Computed values

the reaction CuH* + H* → Cu* + H2* on Al/Cu-terminated θ-CuAl2(101) was studied in rev-vdW-DF2 (remark: this method missed its lab check; the saddle is only one stage's, and another may be higher; DFT didn't follow the whole path), where its energy barrier measured from the isolated adsorbed reactants equals 1.02 eV.

initially clean Si(111)-(2×2) adatom–rest-atom surface after adsorption of 3.9 F atoms per nm² (1.53 nm² supercell) was studied in rev-vdW-DF2//r²SCAN+rVV10 (remark: r2SCAN+rVV10 missed its lab check on level shifts), where its vacuum level offset between the modified and unmodified surfaces (modified minus unmodified), referenced to the bulk-like region of the slab equals 0.71 eV.

Within ωB97X-D3(BJ), the gas-phase insertion SiCl(CH3)3 + GeH2 → CH3Si(CH3)2GeH2Cl is found to have a Hirshfeld charge on Si in the product of 0.31 e and a Hirshfeld charge on Ge in the product of 0.23 e.

Within r²SCAN with half a core hole, an O atom (of a hydroxyl; neighbours Ga at 1.88 Å (which has 4 O), Zn at 2.09 Å (4 O), Zn at 2.39 Å (4 O); H at 0.974 Å; 0.97 Å from the defect) at interstitial H (charge +1; as a hydroxyl; nearest metals Zn at 2.6 Å, Ga at 2.6 Å, Zn at 2.7 Å, In at 2.8 Å and In at 3.2 Å) in amorphous InGaZnO4 (cooled at 3 K/ps) (remark: such values missed their lab check; a learned potential made the glass; includes a lasting rearrangement of the glass) is found to have a chemical shift of the O K absorption edge onset vs. the same atom with the defect absent of 1.97 eV and a ΔE_centroid (O K-edge XAS, relative to the same atom without the defect) of 1.20 eV.

Within HSE06 on r²SCAN geometries, an In atom (bonded to 6 O; 3.98 Å from the defect) at interstitial H (charge -1; as H on metal; nearest metals In at 1.8 Å, In at 2.1 Å, In at 2.8 Å, In at 2.9 Å and In at 3.5 Å) in amorphous indium-gallium oxide (3:1 In:Ga) (remark: such values missed their lab check, which had only other elements; a learned potential made the glass; usually not the lowest form at this charge) is found to have a nuclear quadrupole interaction constant C_Q(¹¹⁵In) of 192 MHz.

Within RPBE//r²SCAN+rVV10, the removal of one surface atom as H2O(g) on initially clean bixbyite In₂O₃(111) after adsorption of 6.8 HCl/nm² (1.78 nm² supercell) (remark: not checked against measurements; a rebuilt layer, which a real surface needn't reach; an upper bound) is found to have an energy cost of removal at the easiest site found, with any ligands abstracted from the surface of 1.04 eV.

Within LDA, polar orthorhombic HfO₂ (space group 29) with cation-site Tb at 6.25% and compensating O vacancies on 1.56% of the O sublattice (fully relaxed, one Hf₃₀Tb₂O₆₃ special quasirandom structure (SQS), single-domain, x_1 along the long axis and x_3 along P, with P referenced to fluorite) (remark: not checked against measurements) is found to have a piezoelectric constant e33 of -1.45 C/m², a piezoelectric constant e31 of -1.06 C/m², a piezoelectric constant e32 of -1.34 C/m², a piezoelectric constant e15 of -0.11 C/m² and a piezoelectric constant e24 of 0.68 C/m².

S diffusion along the Σ5 (001) twist grain boundary in fcc Ir was studied in r2SCAN (remark: this method missed its lab check), where its S_Ir–V_Ir pair migration barrier along [310] equals 1.72 eV, its S_Ir–V_Ir pair migration barrier along [1̄30] equals 1.72 eV and its S interstitial(cy) migration barrier along [310] equals 1.60 eV.

Within r2SCAN, the 11 non-hydroxyl O atoms (those within 4 Å of the defect) at interstitial H (charge +1; as a hydroxyl; nearest metals Zn at 2.4 Å, Ga at 2.4 Å, In at 2.4 Å, Zn at 2.6 Å and In at 2.7 Å) in amorphous phase of In-Ga-Zn-O with 2:1:3 cation stoichiometry (remark: not checked against measurements; a learned potential made the glass; includes a lasting rearrangement of the glass; without the cell's charged background, about 0.2 eV higher per unit of positive charge) is found to have a mean O 1s ΔBE (initial state, same atoms, defective minus defect-free) of 0.06 eV.

Hydrogen in an interstitial position complexed with the arsenic vacancy in cubic GaAs (overall spin moment 1 μB when the defect charge is +1, 0 μB when it is 0) was studied in HISS (remark: one charge is never the lowest (negative U)), where its ΔQ in the one-dimensional configuration coordinate diagram (+1/0) equals 10.52 amu^½ Å and its maximum ionic displacement between the +1 and 0 charge states equals 0.92 angstrom.

Within HISS, vanadium (V, which isn't a vacancy) on Si's site in 3C-SiC (space group F-43m) (net spin 0 μB at charge +1 and 1 μB at charge 0) (remark: such values missed their lab check) is found to have an E(q = +1, Req of q = 0) − E(q = +1, Req of q = +1) of 0.39 eV, a HR factor, q = +1, starting at the q = 0 geometry of 4.3, an effective phonon energy ħΩ in charge state +1, along the +1/0 configuration coordinate of 83 meV, an E(q = 0, Req of q = +1) − E(q = 0, Req of q = 0) of 0.40 eV, a HR factor, q = 0, starting at the q = +1 geometry of 4.5 and an effective phonon energy ħΩ in charge state 0, along the +1/0 configuration coordinate of 83 meV.

Intact adsorbed PCl3 on bare NiSi(010), in the setting Pnma, whose b is the shortest axis (coverage 0.89 per nm²) was studied in r²SCAN on r²SCAN+rVV10 geometries (remark: the thin slab distorts; the surface is metastable, as it has a lower form; at best metastable, as a reacted form is lower), where its work function after adsorption equals 5.07 eV.

Within PBE0-D3(BJ)/SMD//B3LYP-D4, the aqueous oxidation of the Si-Ge bond of SiF3-Ge(SiH3)3 (a cluster model of SiGe) by peracetic acid (3 further explicit waters, etchant at 1 mol/L, multistep oxidation) (remark: this method missed its lab check; ωB97M-V's barriers for Ge and SiGe are far above those from measured etch rates) is found to have an overall free-energy barrier ΔG‡ (25 °C, largest climb from the reactants or any earlier minimum) of 46.2 kJ mol⁻¹ and a lg(k/s⁻¹) per bond from Eyring theory at 25 °C and c(etchant) = 1 mol/L of 4.7.

solid Cu3(C11H24N3)2(NMe2) (C11H24N3 has SMILES CN(C)C(=NC(C)(C)C)[N-]C(C)(C)C) (molecular solid crystallizing in P21/c, primitive cell containing 4 formula units) was studied in rev-vdW-DF2, where its average Cu-N bond distance equals 1.889 angstrom, its mean bridged copper–copper distance equals 2.669 angstrom, its minimum intermolecular H–H distance equals 2.01 angstrom, its shortest intermolecular carbon–hydrogen contact distance equals 2.79 angstrom, its minimum intermolecular C–C distance equals 3.54 angstrom and its shortest intermolecular copper–carbon contact distance equals 3.65 angstrom.

A Si atom (in ClH2Si; bonded to 2 H and Cl, and to O of the surface) of reacted SiH2Cl2 (split into ClH2Si (on O and Ti) and Cl (on Ti)) on bare, unpassivated (101) surface of the anatase polymorph of TiO₂ (surface coverage 0.86 nm⁻²) was studied in PBEsol ΔSCF on r²SCAN+rVV10 geometries (remark: its lab check passed, but had no case like this; other products may be lower), where its Si 2p3/2 binding energy (referenced to the vacuum level of the adsorbate-free surface, calibrated to one measured line) equals 107.08 eV.

An O atom (bonded to 2 Si at 1.64 to 1.66 Å with an angle of 129°; 4.9 Å from the defect's centre; 1.0 Å into the amorphous SiO2 from the interface at the Si face (0001) of 4H-SiC) at a regular C-C bond with added 2 H (charge 0; 0.6 Å into the 4H-SiC from the interface at the Si face (0001) of 4H-SiC) in a stack of SiO2 on the polar faces of 4H-SiC (model 4) was studied in HSE06 ΔSCF (remark: atoms' shifts narrowly missed their lab check; one small model of the interface; the named bond stays whole, and another breaks), where its O 1s core-level shift with respect to the mean binding energy in the interior of a-SiO₂ without the defect equals -0.77 eV.

A surface Ti atom (bonded to 6 N, and to N of the adsorbate; 0.8 Å below the adsorbate-free surface's top heavy atom) beside adsorbed atomic N on TiN(111) with NH adsorbed at 100% of the lattice positions that the next N atoms would occupy (surface coverage 1.08 nm⁻²) was studied in r²SCAN ΔSCF on r²SCAN+rVV10 geometries (remark: its lab check passed, but had no case like this; an idealized termination; a bond of the surface opens), where its Ti 2p3/2 CLS relative to the substrate component equals 0.24 eV, its initial-state part of BE(Ti 2p3/2) − BE(substrate Ti 2p3/2) equals -0.06 eV and its final-state component of the Ti 2p3/2 CLS (referenced to the substrate line) equals 0.30 eV.

The band of the rock of CH3 bonded to Si (mixed with the antisymmetric Si-C stretch of CH3 bonded to Si; the lower in wavenumber of 2 such; 2 modes per cell) at the reacting site after the step O-H* + SiMe3(NMe2) → O-SiMe3* + HNMe2 on hydroxylated h-La₂O₃(0001) (10.0 OH nm⁻²) (1.2 nm² surface cell) was studied in rev-vdW-DF2 (remark: not checked against measurements; one of several forms of this termination; the product may have lower forms), where its IR intensity per cell with the field normal to the surface equals 0.8 km/mol.

the surface step H₂* → 2 H* over Al-terminated Al₃Ta(110) carrying 15.8 Ta per nm² (supercell area of 1.4 nm²) was studied in optB88-vdW//rev-vdW-DF2 (remark: not checked against measurements; an adsorbed state may be short-lived; it may split as it lands), where its ΔE of reaction with adsorbates at infinite separation equals -1.82 eV.

Within HSE06 on r²SCAN geometries, an O atom (bonded to 3 In; to 4 In without the defect; 2.88 Å from the defect) at an O vacancy holding one H (charge -1; as H on metal; the missing O was bonded to 4 In; nearest metals In at 1.7 Å, In at 2.4 Å, In at 2.4 Å, In at 2.8 Å and Zn at 3.4 Å) in amorphous In-Zn oxide (In:Zn = 5:1) (remark: such values missed their lab check; a learned potential made the glass; metals trap two of the electrons, and in HSE06 such forms are almost never as stable as charge +1; the sign means little, as η is near 1) is found to have a ¹⁷O NMR quadrupolar coupling parameter C_Q of 4.68 MHz.

Within LC-ωPBE-D3(BJ)/SMD//B3LYP-D4 with no outer waters, the aqueous conversion of [Sn(C2H4NO2)(OH)(H2O)] (distorted seesaw, singlet, ligand bound by 1 amine N and 1 carboxyl O) to [Sn(C2H4NO2)(OH)] (trigonal pyramidal, singlet, ligand bound by 1 amine N and 1 carboxyl O) (balanced by liquid water; ligand, in any protonation state: glycinate) (remark: not checked against measurements) is found to have a ΔG°(25 °C) of -10.1 kJ mol⁻¹.

a ferroelectric o-phase (Pca21) HfO₂ (001) layer between two grounded Ti-terminated TiN (111) contacts (8 cation planes thick, rock-salt TiN strained to fit the film, abrupt single-domain model, polarization counted from cubic fluorite, with 1/2 O added for each outermost cation at its top interface, polarized away from the top interface) was studied in PBEsol with a finer k-mesh on r²SCAN+rVV10 geometries (remark: the same calculation in HSE06 missed its lab check), where its electron injection barrier at the electrode from which the polarization points away equals 0.85 eV, its n-type SBH (polarization into the interface) equals 1.16 eV, its p-type SBH (polarization away from the interface) equals 3.55 eV and its p-type Schottky barrier with polarisation pointing towards the interface equals 3.24 eV.

Within HSE06, S on O's site next to Sn on Hf's site in monoclinic HfO2 (space group P21/c) (in its lowest form at each charge) (remark: its two charges lie on unlike sites or axes; not checked against measurements) is found to have a thermodynamic transition level ε(0/-2) relative to the valence band maximum at a hydrostatic volumetric strain of -1.5% of 4.695 eV, a thermodynamic transition level ε(0/-2) relative to the valence band maximum at a hydrostatic volumetric strain of +1.5% of 4.510 eV, a CTL (0/-2) referenced to the valence band edge, -2% in-plane biaxial strain on (001) of 4.934 eV, a CTL (0/-2) referenced to the valence band edge, +2% in-plane biaxial strain on (001) of 4.271 eV, a (0/-2) charge transition level above the VBM at -1% strain under uniaxial stress along [100] of 4.654 eV and a (0/-2) charge transition level above the VBM at +1% strain under uniaxial stress along [100] of 4.531 eV.

Mn in fcc Rh (at the Σ3 (112)[11̄0] STGB) (substitutional at Rh site, 1.41 solute atoms/nm²) was studied in r²SCAN + Landauer transport (remark: this method missed its lab check on pure metals' clean boundaries; the solute hardly binds there; the solute's site lies off the boundary plane; what a magnetic solute adds depends strongly on the functional; may not be converged), where its RA_↑ equals 0.812 fΩ m² and its spin-down RA product equals 0.879 fΩ m².

Nitrogen hopping between interstitial positions in Mo₂C (space group Pbcn) (at the energy minimum N displaces one C atom and sits on its lattice site) was studied in r²SCAN+rVV10 on rescaled r²SCAN geometries (remark: not checked against measurements; the lowest interstitial has a host atom off its site, which may take a high barrier to reach; in the undisturbed crystal it would dissolve less, bind to vacancies more strongly and perhaps move faster; reaching this path from the most stable site may cost more), where its classical energy barrier to three-dimensional migration (no ZPE) equals 2.52 eV and its energy barrier to diffusion in 3D with zero-point vibrational energy from r2SCAN equals 2.54 eV.

Within LAK on r²SCAN geometries, an O atom (bonded to 1 Ga and 3 Zn; 3.11 Å from the defect) at an O vacancy with one H 4.0 Å away (charge -1; as H on metal; the missing O was bonded to 2 Ga and 2 Zn; the metals nearest to the vacant site are Ga at 1.3 Å, Zn at 1.8 Å, Zn at 2.0 Å, Zn at 3.1 Å and Ga at 3.6 Å) in amorphous phase of In-Ga-Zn-O with 1:3:6 cation stoichiometry (remark: such values missed their lab check; a learned potential made the glass; metals trap two of the electrons, and in HSE06 such forms are almost never as stable as charge +1; includes a lasting rearrangement of the glass) is found to have a ¹⁷O NMR quadrupolar coupling parameter C_Q of 2.15 MHz.

Within rev-vdW-DF2, the band of the C-H stretch of CH3 bonded to three Ru (the lower in wavenumber of 2 such; one mode per cell) at the reacting site after the step AlMe3 → AlMe2* + Me* on ruthenium(0001) carrying a quarter monolayer of oxygen in hcp hollows, (2×2) (1.0 nm² surface cell) (remark: the product may have lower forms) is found to have an average bond length for the stretching mode of 1.150 angstrom.

Within harmonic transition-state theory on optB88-vdW//rev-vdW-DF2, the reaction Al(C2H5)(EtCp)* → Al(C2H5)* + (EtCp)* on Al/Ru-terminated RuAl(110) (remark: the same calculation in rev-vdW-DF2 missed its lab check on barriers) is found to have a log10 of the reverse rate constant in s⁻¹ at 300 °C, per site at unit coverages of 7.5.

An O atom (bonded to 1 In and 3 Zn; 3.97 Å from the defect) at interstitial H (charge -1; as H on metal; nearest metals Zn at 1.6 Å, In at 1.9 Å, Zn at 2.2 Å, In at 3.2 Å and In at 3.2 Å) in amorphous In-Zn oxide (In:Zn = 1:1) was studied in HSE06 on r²SCAN geometries (remark: such values missed their lab check; a learned potential made the glass; usually not the lowest form at this charge; the sign means little, as η is near 1), where its ¹⁷O NMR quadrupolar coupling parameter C_Q equals 1.72 MHz.

CH₃CH₂I* → CH₃CHI* + H* on Mo(110) precovered with 10.7 O/nm² (supercell area of 1.12 nm²) was studied in r²SCAN+rVV10//rev-vdW-DF2 (remark: the same calculation in rev-vdW-DF2 missed its lab check on clean surfaces' barriers; the layer has a lower arrangement that the search missed; the layer rearranges into a higher form than its reference, and a lower one may exist; any barrier to entering the layer is left out; further bonds break past the saddle), where its apparent activation energy relative to the gas-phase reactant equals -0.14 eV.

One impact of a neutral 50 eV Ar atom on β-Si₃N₄(0001) covered with NH₂ (6.0 nm⁻²) and NH (6.0 nm⁻²) (θ = 0°, aim point 0.1 Å from the topmost Si atom, impact parameters 0.52 Å to H at 0.9 Å above the top and 0.98 Å to N at the top, T = 0 K, depth positive below the host's topmost atom and negative above) was studied in r²SCAN molecular dynamics (remark: one trajectory, not a mean), where its ΔPE at 196.1 fs equals 20.32 eV and its ΔPE at 277 fs equals 16.35 eV.

oxygen interfacial diffusion at the coincidence-lattice interface of Rh(111) against Al-terminated Al₂O₃(0001) in its α phase (3:1 supercell match, relative rotation 30°, with the strain (-2.2% and -2.2%) applied to Al₂O₃) was studied in RPBE (remark: the same calculation in r2SCAN missed its lab check; an idealized interface; some host atoms leave their sites in the lowest form; the cell's two interfaces act on each other across the thin layer), where its ΔE(O_i) relative to the most stable O state there equals 0.00 eV.